crystal	space group	theory	formation enthalpy [eV per atom]
monoclinic Ba$_6$K$_3$SbAs$_2$O$_3$	C2/m	DFT-r2SCAN	-1.70
Ta2CrAg	P4/mmm	DFT-PBEsol	0.20